First-principles data

DFT (LDA) gives a (1 0 0)-oriented La₃Fe₂B₂N₃ surface (I4/mmm) (5.5-Å-thick slab) (remark: doubtful: it includes the strain energy of another functional's geometry) a surface energy per unit area of 1.92 J/m2.

DFT-r2SCAN predicts that a (1 0 1)-oriented Zr₄ZnSb surface (P4/mcc) (8.6-Å-thick slab) has a surface energy per unit area of 1.50 J/m2.

r²SCAN+D3(BJ)+SOC gives the (001) surface of LaPdIn2 (Cmcm) (14.9 Å film) (remark: doubtful: it includes the strain energy of another functional's geometry) a surface energy per unit area of 1.30 J/m2.

DFT-HSE06 predicts that a (1 0 1)-oriented Ti₅WCo₄ surface (P4/mmm) (11.8-Å-thick slab) (remark: doubtful: it includes the strain energy of another functional's geometry) has a surface energy per unit area of 2.82 J/m2.

SevenNet-l3i5 (machine-learned potential) gives a (0 1 0)-oriented La₂OS₂ surface (Cmc2₁) (15.3-Å-thick slab) a surface energy per unit area of 0.77 J/m2.

DFT-HSE06 predicts that the (001) surface of CrRu3 (Pmmn) (13.8 Å film) (remark: doubtful: it includes the strain energy of another functional's geometry) has a surface energy per unit area of 2.71 J/m2.

DFT (LDA) predicts that a (1 0 0)-oriented GaAl₂PSb₂ surface (Imm2) (4.2-Å-thick slab) (remark: doubtful: it includes the strain energy of another functional's geometry) has a surface energy per unit area of 0.61 J/m2.

DFT-r2SCAN predicts that the (0001) surface plane of beryllium oxide (BeO) (P6₃/m) (4.1-Å-thick slab) has a surface energy per unit area of 1.37 J/m2.